Within DD-RSH-CAM, tetragonal Zn6CdMgS8 in P-42m is found to have a calculated widest gap near the Fermi level of 3.912 eV and a calculated gap between filled and empty levels of 3.912 eV.
Within r2SCAN+rVV10, a neutral Sr vacancy in SrAlVO5 in C2/c (32-atom cell) is found to have a calculated widest gap near the Fermi level of 2.065 eV and a calculated gap between filled and empty levels of 0.000 eV.
Substitutional Al on the Zn site (AlZn) in hexagonal ZnNaP in P6_3/mmc (1 in 8) was studied in DD-RSH-CAM (remark: doubtful: a missing or small moment may come from starting with too little spin, or none), where its calculated widest gap near the Fermi level equals 1.201 eV, its net spin moment of the cell equals 0.000 μB and its largest spin moment on one atom equals 0.000 μB.
Within HSE06, B substituting for Cu in stannite Cu2HgGeS4 in I-42m (1 in 8) is found to have a calculated widest gap near the Fermi level of 1.142 eV and a calculated gap between filled and empty levels of 1.142 eV. Measurements on undoped Cu2HgGeS4 (high-temperature orthorhombic, Pmn21) find a band gap of 1.6 eV.